DFT results

At the HSE06 + spin-orbit coupling level, the Ba-Sn compound BaSn<sub>2</sub> (P-3m1, #164) shows a Seebeck coefficient along a at zero doping and T = 300 K of 65 μV K⁻¹, a Seebeck coefficient along a at zero doping and T = 600 K of 25 μV K⁻¹, a Seebeck coefficient along a at zero doping and T = 900 K of -8 μV K⁻¹, a thermopower S (undoped, c direction, 300 K) of 77 μV K⁻¹, a thermopower S (undoped, c direction, 600 K) of 55 μV K⁻¹ and a thermopower S (undoped, c direction, 900 K) of 40 μV K⁻¹.